DFT results

## CaAu2AgZn2 (space group P-3m1), -3% biaxial strain in the (0001) plane
DFT-r2SCAN results
cell parameter a: 4.330 angstrom
lattice parameter c: 6.960 angstrom
mass density: 9.883 g/cm³
average nearest-neighbor distance: 2.670 angstrom
min. Ag–1NN distance: 2.796 angstrom
longest Ag–X distance (X = first-shell neighbor): 3.480 angstrom